compound, case, method, remark, log10 of the zero-point-corrected forward rate per second (at 125 °C), log10 of the zero-point-corrected forward rate per second (at 400 °C)
a Si dangling bond (backed by two Si and one O) near the interface of HfO2/SiO2 on Si(001), "0.5 Å into the Si from interface 4, the lower (001) face of Si against SiO2, total charge -1, reaction: Si-H + H in a bond of the channel → bare Si + H2", HISS + transition-state theory with a kT/h prefactor, one path at one site in one model; the bonds that change differ from those named; the same calculation in HSE06 missed its lab check, -8.0, 0.8
a Ge dangling bond (backed by three Ge) near the interface of Al2O3 on Ge(001), "0.6 Å into the Ge from interface 2, the lower (001) face of Ge against Al2O3, total charge 0, reaction: Ge• + H2 → Ge-H + H", RPBE + transition-state theory with a kT/h prefactor, "one path at one site in one model; the released atom ends up bonded, not free; an end point may not be fully relaxed; not checked against measurements", -5.1, 2.5